Simulation summary

DD-r2SCAN gives substitutional Mg on the Al site in theta-aluminum(III) oxide (Al site type: 6 × O at mean 1.93 Å, spin polarization 2 μB at q = +1 and 1 μB at q = 0) (remark: such values missed their lab check) a ħω_eff, charge state q = +1, along the +1/0 configuration coordinate of 55 meV, a relaxation energy in charge state 0, from the equilibrium geometry of charge state +1 of 1.63 eV, a Huang–Rhys factor S for relaxation in charge state 0 from the geometry of charge state +1 of 24, a ħω_eff, charge state q = 0, along the +1/0 configuration coordinate of 63 meV and a PL FWHM (0 K, electron capture, initial charge +1) of 0.79 eV.

PBE0-D3(BJ)//ωB97X-D3(BJ) predicts that the reactant complex of the gas-phase ligand exchange Si(CH3)(OCH3)3 + Al(CH3)3 → Si(CH3)2(OCH3)2 + Al(CH3O)(CH3)2 (singlet) (remark: not checked against measurements) has an enthalpy change from the free reactants at 298 K of -78.0 kJ/mol.

r2SCAN + a Boltzmann size-effect model gives monoclinic cobalt monogermanide (C2/m) ((101) single crystal, transport along [010], fully diffuse surface scattering (p = 0)) (remark: not checked against measurements; its bulk resistivity comes from a calculation that missed its lab check) a 295 K resistivity of a 5 nm-thick film of 8.42 μΩ·cm, a 295 K resistivity of a 10 nm-thick film of 7.26 μΩ·cm and a 295 K resistivity of a 20 nm-thick film of 6.69 μΩ·cm.

r2SCAN on r2SCAN+rVV10 geometries predicts that an Al atom (in C4H10AlO; bonded to O and C, and to 2 O of the surface) of reacted AlMe2(OiPr) (split into C4H10AlO (on Hf and O) and CH3 (on Hf)) on bare monoclinic-phase HfO2 (001) substrate (adsorption density 0.95 nm⁻²) (remark: the surface is metastable, as it has a lower form; other products may be lower) has a ground-state QTAIM charge of Al of 2.41 e, a Q_Bader of Al (final state, incl. core-hole charge) of 2.72 e and an extra electrons in the adsorbate's Bader volumes with the core hole relative to the ground state (overestimate of charge transfer) of 0.29.

r2SCAN+rVV10 predicts that NO adsorbed on bare Cu2O(111) (coverage 0.81 per nm², intact) (remark: distant slab atoms move, so it may depend on the cell's size; the surface is metastable, as it has a lower form) has a substrate deformation energy E_def,sub of 0.20 eV, a distortion energy of the adsorbate, E_dist,ads of 0.02 eV, an E_int between the deformed adsorbate and surface of -1.51 eV, a ΔEc,nl on adsorption (nonlocal dispersion term) of -0.12 eV, a zero-point energy change upon adsorption (ΔZPE) of 0.04 eV and a highest adsorbate harmonic frequency of 1748 cm^-1.

PBEsol ΔSCF on r2SCAN+rVV10 geometries predicts that a surface N atom (bonded to 3 Ti, and to Al of the adsorbate; level with the adsorbate-free surface's top heavy atom) beside the adsorbed product of the step N-H* + AlMe2(OiPr) → N-AlMe(OiPr)* + CH4 on NH-terminated TiN(111) (1 ML of NH on the sites of the next N layer) (adsorption density 1.08 nm⁻²) (remark: its lab check passed, but had no case like this; an idealized termination; the product may have lower forms) has an EB(N 1s) (EF = 0, calibrated to one experimental line) of 396.11 eV and a N 1s core-level shift with respect to the substrate line of -1.33 eV.

r2SCAN ΔSCF gives S on N's site next to Si on Al's site in wurtzite AlN (P63mc) (charge 0, atom: Si with 3 N at 1.81 to 1.82 Å, 2 Al at 2.41 to 2.42 Å and 1 S at 2.50 Å, part of the defect) (remark: such values missed their lab check; the frozen core may make Si's shifts 10 to 20% too large) a Si 2p core-level shift with respect to Si_Al in the +1 charge state of -2.44 eV, a Si 2p BE shift due to initial-state effects, relative to the Si-on-Al defect at q = +1 of -2.06 eV and a final-state screening term in ΔEB(Si 2p) relative to Si_Al(q = +1) of -0.38 eV.

r2SCAN predicts that Ir at a substitutional site in C (carbon) (Fd-3m) (spin magnetic moments of 1 and 0 μB in charge states 0 and -1, respectively) (remark: such energies were too low in their lab check) has a vertical emission energy for radiative capture of an electron by the defect in charge state 0 of 0.27 eV, a Franck-Condon photoionization energy for electron release from charge -1 of 0.72 eV, a classical (Franck-Condon) emission energy for radiative hole capture at charge -1 of 3.64 eV and a vertical excitation energy from the VBM to the defect level, initial charge state 0 of 4.09 eV.

ωB97X-D3(BJ) gives the gas-phase reaction of Sc(N(CH3)2)3 with SiH4 to form Sc(N(CH3)2)2(SiH3) and HN(CH3)2 a ΔSr(T = 298 K, P = 1 bar) of 43.9 J/(mol K) and a zero-point energy difference (products minus reactants) of 9.6 kJ/mol.

ωB97M-V//ωB97X-D3(BJ) gives the reactant complex of the gas-phase abstraction Rh(EtCp)(chd) + H → Rh(cyclo[CH2CHCHCHCHCH])(EtCp) + H2 (doublet; chd: 1,3-cyclohexadiene) (remark: not checked against measurements) an enthalpy change from the free reactants at 298 K of -116.3 kJ/mol.

a mean-field microkinetic model on RPBE//rev-vdW-DF2 (worse than guessing on published processes) gives thermal ALD of Co on Co(0001) from Co(acac)2, then CH3OH (doses: 10 Pa for 2 s then 100 Pa for 10 s, with 5 s purges, acac: acetylacetonate) (remark: this model missed its lab check; the model has no sink for the precursor's carbon, so any that stays limits growth; saturation is unsure, as dense layers rebuild the surface; no growth of Co; that may be false, as this functional puts deposition too far uphill) a net Co growth per cycle at 100 °C of 0.00 atoms/nm², a net Co growth per cycle at 200 °C of 0.00 atoms/nm², a net Co growth per cycle at 300 °C of 0.00 atoms/nm² and a net Co growth per cycle at 400 °C of 0.00 atoms/nm².

DD-PBE0 on HSE06 geometries gives a defect pair of substitutional F on the O site and substitutional Ca on the Y site in cubic yttrium sesquioxide (Ia-3) (q = -1, S = 1/2, 6-fold coordinated Y site with a mean O–Y distance of 2.28 Å, approximate C1 symmetry) a total calcium spin population of 0.00 electrons, a total fluorine spin population of 0.09 electrons, a total oxygen spin population of 0.34 electrons and a total yttrium spin population of 0.56 electrons.

optB86b-vdW predicts that an antiparallel bilayer with MgBr2 over HfSe2 in the intermediate stacking half-way from AbC AcB to AbC BaC (stacking order: bottom → top, anions: uppercase, in-plane lattices: strained to match) (remark: not checked against measurements; sensitive to the choice of valence shells) has a total energy relative to the AbC AcB stacking of 15.69 meV per unit cell and a vertical separation between the closest atomic planes of neighboring layers of 3.316 Å.

rev-vdW-DF2 gives the reaction AlH(CH3)2* → AlH(CH3)* + CH3* on Al-terminated RuAl(100) precovered with 2.5 acac per nm² (1.61 nm² cell, acac: acetylacetonate) (remark: this method missed its lab check on clean surfaces' barriers; the layer rearranges into a higher form than its reference, and a lower one may exist) an ETS − EIS, with the adsorbed reactant as initial state of 1.14 eV, an ETS − E(separately adsorbed products) of 1.98 eV and a transition-state energy referenced to the vapor-phase reactant of -0.38 eV.

LDA predicts that the polar Pca2₁ phase of ZrO2 with 12.5 cat.% Ti (coherent with the (001) plane of the polar phase at -2% biaxial strain, in its own most stable orientation, one SQS supercell (Zr28Ti4O64)) (remark: not checked against measurements) has a minimum pseudocubic lattice parameter of 4.872 Å, an intermediate pseudocubic lattice parameter of 5.082 Å and a largest of the three pseudocubic cell lengths of 5.205 Å.

r2SCAN+rVV10 gives the reaction 1/2 H2(g) → H(surface) on initially bare Au(100), after adsorbing 0.7 H per nm² (1.34 nm² cell) (remark: this method missed its lab check) a mean energy change of the reaction on going from zero to this coverage of 0.02 eV.

r2SCAN+rVV10//rev-vdW-DF2 gives the reaction AlH(Me-amd)* → AlH* + Me-amd* on Al-terminated NiAl(100) (Me-amd: N,N'-dimethylacetamidinate) (remark: this method puts whole depositions too far uphill) a reaction energy at infinite separation of the adsorbed species of -0.18 eV.

rev-vdW-DF2 gives MoS2 (moly disulfide) (P63/mmc) (2H, relaxed (pure) shear in the (0001)[2-1-10] system) (remark: the same calculation in r2SCAN+rVV10 missed its lab check) a τ_ideal (true shear stress, first peak) of 0.67 GPa.

optB88-vdW//rev-vdW-DF2 predicts that cyclo[C(CH3)CH2CH2CH2CH2]* → cyclo[C(CH3)CH2CH2CH2CH]* + H* on Hf/N-terminated HfN(100) (remark: the same calculation in rev-vdW-DF2 missed its lab check) has an ETS − EIS, with the adsorbed reactant as initial state of 1.15 eV.

PBEsol on r2SCAN geometries gives one impact of a neutral 75 eV Ar atom on F-terminated Si(100)-(2×1) (one F per dimer atom) (normal incidence, b = 1.31 Å and 0.63 Å to Si atoms at 2.5 Å and 3.9 Å below the top respectively, Ts = 0 K, taken at maximum projectile force) (remark: not checked against measurements; one trajectory, not a mean) a P.E. w.r.t. the resting slab and a non-interacting projectile of 31.64 eV.

PBEsol predicts that the band of the rock of CH3 bonded to N (the 2nd highest in wavenumber of 3 such; 3 modes per cell) at the reacting site after the step La-O-H* + Hf(NMe2)4 → La-O-Hf(NMe2)3* + HNMe2 (earlier: LaCp3 binds at O-H and loses Cp as CpH, then H2O replaces the grafted group's Cp with OH, releasing CpH (twice)) on hydroxylated α-cristobalite SiO2(101) (single silanols, 4.9 OH/nm²) (1.6 nm² supercell) (remark: such values missed their lab check in r2SCAN+rVV10; another conformer than in r2SCAN+rVV10; other bonds also changed, which the equation doesn't show; the product may have lower forms) has an intensity-weighted average harmonic wavenumber of 1104 cm^-1.

r2SCAN gives F on O's site next to Si on Ge's site in rutile GeO2 (P42/mnm) (charge +1) a mean Bader charge per atom for 4 O atoms lying 1.9 Å from the defect center of -1.41 e, a Bader charge on a single O atom at 2.7 Å from the defect centre of -1.43 e, a mean Bader charge per atom for 2 Ge atoms lying 2.8 Å from the defect center of 2.59 e, a mean Bader charge per atom for 2 Ge atoms lying 2.9 Å from the defect center of 2.57 e, a mean Bader charge per atom for 2 O atoms lying 3.1 Å from the defect center of -1.28 e and a mean Bader charge per atom for 4 O atoms lying 3.3 Å from the defect center of -1.29 e.

HSE06 on r2SCAN geometries predicts that an O atom (bonded to 3 In and 1 Ga; 3.33 Å from the defect) at interstitial H (charge -1; as H on metal; nearest metals Ga at 1.7 Å, In at 1.9 Å, Ga at 3.0 Å, In at 3.2 Å and In at 3.4 Å) in In-Ga-O in the amorphous phase (In:Ga at. ratio 2:1) (remark: such values missed their lab check; a learned potential made the glass; the structure isn't a minimum in HSE06; usually not the lowest form at this charge) has a ¹⁷O quadrupolar coupling constant C_Q of -2.09 MHz.

r2SCAN on r2SCAN+rVV10 geometries gives Tc-substituted 2H-MoSe2 (P63/mmc, 4.17% of Mo replaced, N_Tc = 6.7×10²⁰ cm⁻³) (bulk, supercell with neutral dopants, fixed undoped r2SCAN+rVV10 lattice, Wyckoff site symmetry mm2, spin-orbit coupling omitted) (remark: not checked against measurements; another form is close in energy, and other methods may prefer it) a mag. moment/dopant of 1 μB, a spin magnetic moment at the Tc site of 0.50 μB and a magnetic moment on the nearest neighbors of Tc of 0.06 μB.

HISS predicts that substitutional C on the O site in bixbyite diindium trioxide (Ia-3) (net magnetization 1 μB (q = +5), 0 μB (q = +4), metastable geometry for q = +4) (remark: it has rearranged away from the named sites; one charge is never the lowest (negative U); the same atoms are lower as another defect; an unsure charge correction; from an extrapolated curve; such values missed their lab check) has a relaxation energy in charge state +4, from the equilibrium geometry of charge state +5 of 0.64 eV and a Huang–Rhys factor S for relaxation in charge state +4 from the geometry of charge state +5 of 28.

HSE06-D3(BJ)//r2SCAN+rVV10 gives the reaction Sn* + 4 F* + 2 CH3OH(g) → Sn vacancy + SnF2(OCH3)2(g) + 2 HF(g) at a top Sn atom (originally bonded to 6 F) on SnF4(001) (surface unit cell of 1.65 nm²) (remark: r2SCAN+rVV10 missed its lab check on which materials etch) an overall reaction energy per atom removed of 4.48 eV.

HISS gives Zn on Si's site near the interface of amorphous SiO2 on amorphous InGaZnO4 (model 2) (layer: amorphous SiO2, distance from interface 2: 1.9 Å, bonded atoms: 4 O) (remark: one site in one model; shallow levels aren't counted; includes a wider rearrangement of the stack) a q(EF = E_VBM), a-InGaZnO4 of 0.00 e and a stable charge q with the Fermi energy at the amorphous InGaZnO4 conduction-band edge of -2 e.

r2SCAN+rVV10 gives the reaction Al-O + H2S → Al-SH + H-O of one molecule with one Al-O bond in LaAlO3 with an amorphous structure (at one 1.8 Å bond picked for a low transition state and for a low product, with the attacked Al bonded to 4 O, and the leaving O to 1 Al and 2 La at angles of 105° and 107° to the bond, in the product) (remark: a learned potential made the glass; other bonds change too; the molecule falls apart with no barrier; the attacked bond doesn't fully break) an Al···O separation of the attacked centre and the leaving atom of 1.83 Å, a distance between the attacked Al and the S of the molecule of 2.88 Å, a distance of the transferred hydrogen atom from the molecule's sulfur atom of 2.02 Å and an O···H distance (leaving atom to transferred atom) of 0.99 Å.

RPBE//r2SCAN+rVV10 gives the reaction In(acnac)2* + F* → In vacancy + InF(acnac)2(g) (acnac = 4-iminopent-2-en-2-olate) at a top In atom (originally bonded to 6 F) on InF3(01-12) (surface unit cell of 1.17 nm²) (remark: not checked against measurements; a state may be metastable; crowded by its periodic images) a desorption energy of the etching product of 1.39 eV.

ωB97M-V//ωB97X-D3(BJ) predicts that the product complex of the gas-phase ligand exchange Cu(dmap)2 + Al(CH3)2Cl → Cu(dmap)Cl + Al(dmap)(CH3)2 (doublet; dmap: 1-dimethylamino-2-propoxide) (remark: not checked against measurements) has an enthalpy change from the free reactants at 298 K of -241.6 kJ/mol.

PBEsol predicts that migration of the Ti interstitial in zircon-type hafnium(IV) silicate (path: the lowest for long-range travel along one line, charge +4) (remark: depends on the cell's size; a rival form or path lies close; not checked against measurements) has a lowest principal value of the migration dipole tensor, P_saddle − ⟨P_ground⟩ with the ground state averaged over its orientations (positive when it dilates the lattice) of -4.6 eV, a second-largest eigenvalue of the migration dipole tensor P_sad − ⟨Pgs⟩, ground state averaged over its orientations, positive sign for dilation of -4.0 eV and a largest principal value of the saddle-point elastic dipole tensor relative to the orientationally averaged ground-state dipole tensor (positive for lattice expansion) of 8.6 eV.

HSE06 on r2SCAN geometries gives an In atom (with a share of the trapped electrons; neighbours O at 2.14, 2.15 and 2.20 Å; nearest metal Ga at 2.77 Å; 1.7 Å from the defect) at an O vacancy holding one H (charge -1; as H on metal; the missing O was bonded to 2 In and 1 Ga; nearest metals Ga at 1.6 Å, In at 1.7 Å, In at 2.4 Å, Zn at 3.3 Å and Zn at 3.7 Å) in amorphous In-Ga-Zn-O (In:Ga:Zn = 5:1:6) (remark: such values missed their lab check, which had only other elements; a learned potential made the glass; it may ionize in a larger cell; metals trap two of the electrons, and in HSE06 such forms are almost never as stable as charge +1) a ¹¹⁵In NQCC (C_Q) of 325 MHz and an asymmetry parameter of the nuclear quadrupole interaction of 0.51.